Task: estimate the rev-vdW-DF2 result for WVSSe<sub>3</sub> (P3m1).
Answer: volume per atom 19.4 Å3/atom